| Formula | Space group | Functional | Shear modulus [GPa] | Young's modulus [GPa] |
|---|---|---|---|---|
| Ca5 Na1 Ni4 O12 | C2 | r2SCAN+U | 72 | 182 |
| Ag2GaIO6 | R3 | r2SCAN+rVV10 | 16 | 47 |
| CsCl-type ScAu | - | r2SCAN | 41.8 | 112 |
| Ba4 O12 Ta1 Ti3 | P4/mmm | r2SCAN | 114 | 283 |